GaIn5As3Sb3 [Pmm2]
functional: PBEsol
formation energy: -0.13 eV per atom